Simulation summary

Crystal & Space group & System & Functional & Remark & Result \\
\hline
GaN & P63mc & Fe on Ga's site at the threading edge (a-type) dislocation, Burgers vector 1/3⟨11-20⟩, line along [0001], glide plane (1-100), core structure: 5/7 ring, one defect per 10.4 Å of line & r2SCAN meta-GGA & this method missed its lab check in Si & defect–dislocation binding energy (>0 attractive), Fermi level 51% up the band gap, core charge +1, bulk charge 0 0.98 eV; defect–dislocation interaction energy at defect charge q = +1, with attraction counted as positive 2.18 eV; defect–dislocation interaction energy at defect charge q = 0, with attraction counted as positive 0.53 eV \\
C (carbon) & Fd-3m, cubic & B on C's site at the Frank partial of interstitial type, Burgers vector 1/3⟨111⟩, line along ⟨110⟩, fault plane (111), core structure: 5/7 ring, with every atom fourfold, one defect per 10.1 Å of line & r2SCAN meta-GGA & this method missed its lab check in Si & segregation energy to the dislocation with EF at VBM + 0.14 eV, sign chosen so that positive means attraction 1.27 eV; segregation energy to the dislocation with EF at VBM + 3.3 eV, sign chosen so that positive means attraction 1.08 eV \\